Simulation summary

| compound | case | method | effective coordination number of Nd | mean bond length of Nd [Å] | effective coordination number of Hf | mean bond length of Hf [Å] | effective coordination number of Zr | mean bond length of Zr [Å] |
|---|---|---|---|---|---|---|---|---|
| tetragonal (P42/nmc) Hf0.5Zr0.5O2 with Nd on 12.5% of the cation sites and compensating vacancies on 3.12% of the O sites | stress-free, one quasi-random Hf14Zr14Nd4O62 cell | r²SCAN+rVV10 | 7.7 | 2.399 | 6.6 | 2.138 | 7.0 | 2.163 |